Sc2Nb3Si4 in P21/c by r²SCAN → D_calc 5.28 g/cm3, E_compound − E_competing phases -83 meV per atom, cohesive energy Ec 5.98 eV atom⁻¹, density of states at the Fermi level 0.42 per eV per atom
LiMn2ReO6 in R3 by PBE+U → D_calc 5.87 g/cm3